DFT results

Ga2SeS [P3m1, No. 156], P3m1 order with 17% unlike pairs | PBE+D3 (remark: doubtful: it includes the strain energy of another functional's geometry) | energy relative to the P-6m2 order with 33% unlike pairs 0.004 meV/atom
Al2SeS [P3m1, No. 156], P3m1 order with 33% unlike pairs | PET-MAD-S 1.6+D3(BJ) (machine-learned potential) | energy relative to the P-6m2 order with 33% unlike pairs 0.398 meV/atom